Computed values

According to PBE+D3, ordered Mg₀.₅Zn₀.₅O (P4/mmm, no. 123) has an alloy formation enthalpy from the Fm3̄m parent compounds MgO and ZnO of -7.649 meV atom⁻¹.